First-principles data

formula  system  functional  remark  result
Ti-doped m-ZrO$_{2}$ (P21/c), 18.8 cat% Ti  relaxed lattice parameters and positions (zero stress), one Zr$_{26}$Ti$_{6}$O$_{64}$ SQS, no configurational averaging  r²SCAN  not checked against measurements  energy relative to the polar Pca21 phase -57.5 meV per formula unit
reaction AsOI(g) + e⁻ → AsI⁺(g) + O⁻(g) + e⁻  -  PBE0-D3(BJ)//ωB97X-D3(BJ)  not checked against measurements  thermochemical threshold energy at 0 K 11.90 eV
SiH$_{2}$N(CH$_{3}$)$_{2}$* → SiHN(CH$_{3}$)$_{2}$* + H* on the Sc/Si-terminated ScSi(010) surface (lattice constants c < a < b)  -  RPBE//rev-vdW-DF2  the program warned about an electronic state  activation barrier from the adsorbed reactant 0.45 eV
the reaction CH3CH2CH2CH* → CH3CH2CH2C* + H* on Rh(111)  -  rev-vdW-DF2  not checked against measurements  reaction energy (each species adsorbed separately) -0.78 eV